First-principles data

formula, symmetry, case, functional, result
GeMg4O5, I4/mmm, at a pressure of 5 GPa, r2SCAN, volume 9.9 A^3/atom
perovskite ScVO3, -, -, PBEsol, magnetization M 0.40 μB/atom